We ran r2SCAN on HSE06 geometries on a gallium-for-aluminum substitution neighboring an aluminum vacancy defect in w-AlN (charge -1, spin 1, about C1 symmetry, nucleus: N with 3 Al at 1.87 to 1.89 Å, with the most spin) (remark: in a test radical the isotropic part was over 25% off the all-electron value) and found that its ¹⁴N Fermi contact hyperfine constant is 25.2 MHz and its ¹⁴N anisotropic hyperfine constant b (A∥ = a + 2b) is 17.5 MHz.
When an aluminum-for-boron substitution neighboring a silicon-for-boron substitution in h-BN [P6₃/mmc] (at the measured lattice, charge 0, spin 1/2, about C1 symmetry, nucleus: N with 2 B at 1.42 to 1.44 Å and 1 Si at 1.70 Å, 1.7 Å from the atom with the most spin) is calculated with PBEsol on HSE06 geometries, the ¹⁴N Fermi contact hyperfine constant is 19.7 MHz, the ¹⁴N anisotropic hyperfine constant b (A∥ = a + 2b) is 2.62 MHz, the CQ(¹⁴N) is -0.94 MHz and the site spin magnetisation (Voronoi-cell integration) is 0.051 electrons.
We ran DD-PBE0 on HSE06 geometries on B on Si's site next to Mg on Si's site in beta-Si3N4 [P63/m] (charge -2, spin 1/2, about Cs symmetry, nucleus: N with 1 B at 1.56 Å, 1 Si at 1.74 Å and 1 Mg at 2.00 Å, with the most spin) and found that its ¹⁴N Fermi contact hyperfine constant is 27.1 MHz, its ¹⁴N anisotropic hyperfine constant b (A∥ = a + 2b) is 38.2 MHz, its CQ(¹⁴N) is 5.08 MHz and its site spin magnetisation (Voronoi-cell integration) is 0.792 electrons.
When a calcium-for-gallium substitution neighboring a fluorine-for-nitrogen substitution in wurtzite GaN (charge 0, spin 1/2, about C1 symmetry, nucleus: N with 4 Ga at 1.93 to 1.96 Å, 1.96 Å from the atom with the most spin, the lower in isotropic coupling's size of 2 such) is calculated with r2SCAN on HSE06 geometries (remark: this charge is never the stable one; in a test radical the isotropic part was over 25% off the all-electron value), the ¹⁴N Fermi contact hyperfine constant is 39.4 MHz and the ¹⁴N anisotropic hyperfine constant b (A∥ = a + 2b) is 3.94 MHz.